r²SCAN gives CuPdVO$_6$ (P2$_1$2$_1$2, orthorhombic) a largest atomic moment of 0.87 μB, a magnetisation of 0.00 T, a size of the spin polarisation at Fermi level of 0.00 % and a lead of parallel spins over the best other order of -80.5 meV per magnetic atom.
r²SCAN gives FePtAl (P6$_3$/mmc, hexagonal) a largest atomic moment of 3.10 μB, a magnetisation of 0.83 T, a size of the spin polarisation at Fermi level of 38 % and a lead of parallel spins over the best other order of 37 meV per magnetic atom.